Calculated properties

r2SCAN run on AlGaAg5 (Cmcm, No. 63) finished: reflectance (λ = 450 nm) = 64 %, reflectance (λ = 550 nm) = 70 %, reflectance (λ = 633 nm) = 71 %, reflectance (λ = 650 nm) = 72 %
r2SCAN run on Ir2RhFe (P4/mmm, No. 123) finished: reflectance (λ = 450 nm) = 72 %, reflectance (λ = 550 nm) = 73 %, reflectance (λ = 633 nm) = 74 %, reflectance (λ = 650 nm) = 74 %
r2SCAN+rVV10 run on Ti2AsSe2 (R-3m, No. 166) finished: reflectance (λ = 450 nm) = 41 %, reflectance (λ = 550 nm) = 37 %, reflectance (λ = 633 nm) = 36 %, reflectance (λ = 650 nm) = 37 %
r2SCAN run on NiTi (P-3, No. 147) finished: reflectance (λ = 450 nm) = 50 %, reflectance (λ = 550 nm) = 44 %, reflectance (λ = 633 nm) = 47 %, reflectance (λ = 650 nm) = 48 %
r2SCAN run on Mg5RhPt6 (Immm) finished: reflectance (λ = 450 nm) = 59 %, reflectance (λ = 550 nm) = 62 %, reflectance (λ = 633 nm) = 65 %, reflectance (λ = 650 nm) = 65 %
r2SCAN run on KAgF5 (C2/m) finished: reflectance (λ = 450 nm) = 33 %, reflectance (λ = 550 nm) = 39 %, reflectance (λ = 633 nm) = 40 %, reflectance (λ = 650 nm) = 40 %
r2SCAN run on IrNi3 (P6_3/mmc, No. 194) finished: reflectance (λ = 450 nm) = 67 %, reflectance (λ = 550 nm) = 66 %, reflectance (λ = 633 nm) = 68 %, reflectance (λ = 650 nm) = 68 %
r2SCAN+rVV10 run on YLa3Ca3S8 (R-3m, No. 166) finished: reflectance (λ = 450 nm) = 13 %, reflectance (λ = 550 nm) = 10 %, reflectance (λ = 633 nm) = 11 %, reflectance (λ = 650 nm) = 10 %